First-principles data

[rigid-ion Morse (force field)] ordered Ge0.5Si0.5O2 (010) [P21212], 4.7 Å slab: surface energy = 1.3 J m-2
[PBE+D3(BJ)] Bi4Te2Se [R-3m]: lattice constant a = 4.387 angstrom, unit cell dimension c = 40.89 angstrom